Simulation summary

Compound	Case	Theory	Remark	in-plane surface stress τ in the direction of the 5.08 Å cell vector (positive in tension) [N/m]	Surface stress ⊥ 5.08 Å cell edge (+ tensile, − compressive) [N/m]	Magnitude of the surface stress fxy (x along the 5.08 Å cell edge) [N/m]
unsupported 5-cation-layer (010) slab cleaved from ferroelectric o-ZrO2 (Pca21)	polar axis c, bare	r2SCAN+rVV10	not checked against measurements; it may have no barrier to the lower form; only metastable	3.15	4.75	4.68